{"formula": "Ag", "case": "molybdenum–vacancy pair (MoAg–VAg), at the lowest point of the migration energy curve", "xc": "r²SCAN", "local magnetic moment on the solute atom [μB]": 3.0, "change in total magnetic moment due to the defect [μB]": 4.0}
{"formula": "θ-TaN", "case": "complex formed by a zirconium-for-tantalum substitution and a tantalum vacancy (ZrTa–VTa), at the lowest point of the migration energy curve", "xc": "RPBE", "remark": "not checked against measurements", "local magnetic moment on the solute atom [μB]": 0.0, "change in total magnetic moment due to the defect [μB]": 0.0}